{"formula": "In3PAs2", "sg": "Imm2", "xc": "LDA", "bulk modulus B_0 [GPa]": 63}